Computed values

VAg3Te4 (space group Pmn2_1); HSE06; theoretical least direct gap: 0.86 eV; theoretical band gap with spin-orbit coupling: 0.57 eV; theoretical least direct gap with spin-orbit coupling: 0.84 eV
PuBa2Li2O6 (space group R-3m); HSE06; theoretical least direct gap: 2.70 eV
C16H14O6 (space group Pba2); HSE06; theoretical least direct gap: 3.43 eV; theoretical band gap with spin-orbit coupling: 3.43 eV
C19H15NO5 (space group P-1); HSE06; theoretical least direct gap: 4.04 eV; theoretical band gap with spin-orbit coupling: 4.04 eV
BaBe2P2O8 (space group P-3m1); HSE06; theoretical least direct gap: 6.85 eV; theoretical band gap with spin-orbit coupling: 6.85 eV
Ta12WO33 (space group C2); HSE06; theoretical least direct gap: 4.14 eV; theoretical band gap with spin-orbit coupling: 3.74 eV; theoretical least direct gap with spin-orbit coupling: 4.12 eV
RbTlW2O8 (space group P-3m1); HSE06; theoretical least direct gap: 4.86 eV; theoretical band gap with spin-orbit coupling: 4.85 eV; theoretical least direct gap with spin-orbit coupling: 4.85 eV
RbPH2Cl8 (space group P-1); HSE06; theoretical least direct gap: 3.47 eV; theoretical band gap with spin-orbit coupling: 3.35 eV
rubidium carbodiimide (Rb2CN2) (space group C2/m); HSE06; theoretical least direct gap: 4.17 eV; theoretical band gap with spin-orbit coupling: 4.17 eV
Sr(OH)Br·4H2O (space group P-1); HSE06; theoretical least direct gap: 5.52 eV; theoretical band gap with spin-orbit coupling: 5.46 eV
AlBaSbS4 (space group P2_1/m); HSE06; theoretical least direct gap: 3.10 eV; theoretical band gap with spin-orbit coupling: 3.03 eV; theoretical least direct gap with spin-orbit coupling: 3.05 eV
Pb2Rb3I2Br5 (space group I4/mmm); HSE06; theoretical least direct gap: 2.51 eV; theoretical band gap with spin-orbit coupling: 1.53 eV; theoretical least direct gap with spin-orbit coupling: 1.53 eV
BaCa2In6O12 (space group P-6); HSE06; theoretical least direct gap: 3.62 eV; theoretical band gap with spin-orbit coupling: 3.61 eV
VLiF6 (space group C2/m); HSE06; theoretical least direct gap: 4.89 eV; theoretical band gap with spin-orbit coupling: 4.88 eV
HgCa2LiF8 (space group P-1); HSE06; theoretical least direct gap: 1.93 eV; theoretical band gap with spin-orbit coupling: 1.83 eV
TmHI2 (space group R3m); HSE06 (remark: 4f levels left out); theoretical least direct gap: 3.99 eV; theoretical band gap with spin-orbit coupling: 3.51 eV; theoretical least direct gap with spin-orbit coupling: 3.80 eV
TiCrLi2S4 (space group P2/m); HSE06; theoretical least direct gap: 1.71 eV
Co2RbCs3Br8 (space group P-3m1); r2SCAN+U+rVV10; theoretical least direct gap: 3.28 eV
FrY(BH4)4 (space group I41/a); HSE06; theoretical least direct gap: 7.46 eV; theoretical band gap with spin-orbit coupling: 7.43 eV; theoretical least direct gap with spin-orbit coupling: 7.45 eV
CoMgF5 (space group C2/c); HSE06; theoretical least direct gap: 4.23 eV
PbNa4Cl6 (space group Cmcm); r2SCAN; theoretical least direct gap: 4.79 eV; theoretical band gap with spin-orbit coupling: 3.77 eV
Nd3TaO7 (space group Cmcm); HSE06 (remark: 4f levels left out); theoretical least direct gap: 5.36 eV; theoretical band gap with spin-orbit coupling: 4.98 eV; theoretical least direct gap with spin-orbit coupling: 5.22 eV
V2RhSrO8 (space group P-3m1); HSE06; theoretical least direct gap: 1.14 eV
CrYF7 (space group P2_1/c); HSE06; theoretical least direct gap: 3.07 eV